According to r2SCAN+D3(BJ), a substitutional boron impurity at the germanium site (site 2 of 2) in α-Ge₃N₄ (1-in-12 replacement) has a calculated widest gap near the Fermi level of 2.656 eV and a calculated gap between filled and empty levels of 0.000 eV. At the HSE06 level, Zn substituting for In (site 1 of 2) in ThIn2PbTe4 [P2/m] (1 in 8) (remark: doubtful: it includes the strain energy of another functional's geometry) shows a substitution energy of 1.2 eV. According to PBEsol, a neutral Ni vacancy (14-fold site) in SrNi6P2 [P4/mmm] (36-atom cell, from the pure elements) has a formation energy of 1.1 eV. At the PBEsol level, a substitutional tin impurity at the arsenic site (site 4 of 4) in ordered In₀.₇₅Ga₀.₂₅As [No. 6] (1-in-16 replacement) shows a calculated gap between filled and empty levels of 0.000 eV.